Simulation summary

At the r²SCAN on r²SCAN+rVV10 geometries level, a slab model of the tetragonal Hf$_{0.5}$Zr$_{0.5}$O$_{2}$ (101) surface (P42/nmc, free-standing, 6 cation layers) (hkl for a, b, c = 3.6, 3.6, 5.2 Å, Hf and Zr on alternating planes, no adsorbates, 2 Sm_Hf and 1 V_O in each 45 Å² surface cell, dopants in cation layer 1) (remark: the same calculation in r2SCAN+rVV10 missed its lab check; the doped film is only metastable; the doped film is only metastable with the dopants in the middle; includes a rearrangement of a face with the dopants in the middle) shows a segregation energy from the film center, negative if favorable of -0.839 eV per Sm.
At the LDA on r²SCAN+rVV10 geometries level, a free-standing (001) film of 6 cation layers cut from polar orthorhombic (Pca21) ZrO2 (polar axis c, 1×2 cell, with 2 × (OH⁻ added on the positive face and H⁺ added on the negative face), doped with 2 Sm for Zr and 1 O vacancy per 53 Å² cell, dopants in the outermost cation layer at the polarization's negative face) (remark: the same calculation in r2SCAN+rVV10 missed its lab check; the doped film is only metastable with the dopants in the middle; includes a rearrangement of a face with the dopants in the middle) shows a segregation energy from the film center, negative if favorable of -0.501 eV per Sm.
According to PBEsol on r²SCAN+rVV10 geometries, free-standing TiO$_{2}$ in the rutile structure (P42/mnm, (110) slab, thickness = 6 cation layers) (bare 2×1 supercell of 38 Å² with 2 Sm substituting for Ti and 1 O vacancy, dopants in cation layer 2 from the surface) (remark: the same calculation in r2SCAN+rVV10 missed its lab check) has a segregation energy from the film center, negative if favorable of -0.248 eV per Sm.